Nb3 Ta2 W1 (Cmmm) by WC (remark: doubtful: it includes the strain energy of another functional's geometry) => formation energy -0.02 eV per atom
Ga1 O3 Y1 (R32) by r2SCAN => formation energy -2.82 eV per atom
Al1 Mg1 Sn2 Y1 (P3m1) by r2SCAN => formation energy -0.40 eV per atom
YScIn2N4 (C2/m) by PBEsol => formation energy -0.87 eV per atom